Calculated properties

1. GaCo$_{12}$Nb$_{8}$SiGe$_{2}$ (space group P3m1, no. 156): SG4 (remark: doubtful: it includes the strain energy of another functional's geometry) E$_{mix}$ (ref. Nb$_{4}$Co$_{6}$SiGe and Nb$_{4}$Co$_{6}$GaGe, both P-6m2) -0.300 meV/atom